Simulation summary

1. amorphous HfO2 with 6.7 OH per 100 Å² of surface, (cyclopentadienyl)tris(dimethylamido)zirconium adsorbed, simulation cell cross-section 1.19 nm²: rev-vdW-DF2//r2SCAN+rVV10 (remark: not checked against measurements; includes a rearrangement of the surface; one patch of a glass that a learned potential made) molecular adsorption energy (negative if bound) -1.45 eV
2. amorphous SiO2 with 4.1 OH per nm², (benzene)(1,3-cyclohexadiene)ruthenium adsorbed on a full inhibitor layer of bis(dimethylamino)dimethylsilane (bound by SiMe2(NMe2)2 + H* → SiC4H12N* + C2H7N; 2.1 per nm²), less one molecule per cell,, 1.45 nm² cell: HSE06-D3(BJ)//r2SCAN+rVV10 (remark: not checked against measurements; one patch of a glass that a learned potential made; the reference layer relaxed to a lower form; the slab has a lower form) molecular adsorption energy (negative if bound) -0.90 eV
3. clean (0001) surface of ruthenium, tricarbonyl(trimethylenemethane)ruthenium adsorbed on a full inhibitor layer of benzotriazole (bound by benzotriazole → C6H5N3*; 1.9 per nm²), less one molecule per cell,, simulation cell cross-section 1.57 nm²: optB88-vdW//r2SCAN+rVV10 (remark: not checked against measurements) molecular adsorption energy (negative if bound) -2.83 eV
4. clean (111) surface of platinum, butylphosphonic acid adsorbed, simulation cell cross-section 1.07 nm²: rev-vdW-DF2//r2SCAN+rVV10 (remark: this method missed its lab check on desorption; its electronic state is in doubt) molecular adsorption energy (negative if bound) -1.27 eV
5. bare TiN(100), MoCl5 adsorbed on a full inhibitor layer of pivalic acid (bound by tBuCOOH → C5H9O2* + ½ H2; 3.9 per nm²), 1.78 nm² cell: optB88-vdW//r2SCAN+rVV10 (remark: not checked against measurements; the adsorbed precursor is ionized, so this holds only at about one per cell; the reference layer relaxed to a lower form) molecular adsorption energy (negative if bound) -1.46 eV
6. clean (110) surface of tungsten, trimethylaluminium adsorbed, simulation cell cross-section 1.13 nm²: rev-vdW-DF2//r2SCAN+rVV10 (remark: this method missed its lab check on desorption) molecular adsorption energy (negative if bound) -1.84 eV
7. amorphous Si3N4 with 4.3 NH2 and 4.3 NH per nm², (cyclopentadienyl)tris(dimethylamido)hafnium adsorbed on a full inhibitor layer of benzenethiol (bound by PhSH + NH2* → C6H5S* + NH3; 3.4 per nm²), less one molecule per cell,, 1.16 nm² cell: ωB97M-V//r2SCAN+rVV10 (remark: not checked against measurements; one patch of a glass that a learned potential made; the slab has a lower form) molecular adsorption energy (negative if bound) -0.99 eV
8. amorphous Al2O3 with 7.2 OH per 100 Å² of surface, Mo(C6H6)2 adsorbed on a full inhibitor layer of bis(dimethylamino)dimethylsilane (bound by SiMe2(NMe2)2 + H* → SiC4H12N* + C2H7N; 1.8 per nm²), simulation cell cross-section 1.11 nm²: rev-vdW-DF2//r2SCAN+rVV10 (remark: not checked against measurements; a structure isn't fully relaxed; one patch of a glass that a learned potential made; the slab has a lower form) molecular adsorption energy (negative if bound) -0.56 eV